Calculated properties

Crystal	Functional	Remark	Energy change on segregation from the lowest-energy site in bulk W (negative if energetically favourable) [eV]
grain boundary diffusion of Si in bcc W along the Σ3(112)[1-10] symmetric tilt boundary	r2SCAN	this method missed its lab check	-0.41